Calculated properties

Crystal, Symmetry, System, Theory, Remark, Result
Ag2BaNb2O7, I4/mmm, -, HSE06, -, theoretical Eg (direct) 2.993 eV; hole conductivity effective mass (directional harmonic mean) 1.536 m₀
Ag₂HgSnSTe₃, Cm, -1.6% biaxial strain in the (010) plane, evGW@r2SCAN, doubtful, theoretical Eg (direct) 0.310 eV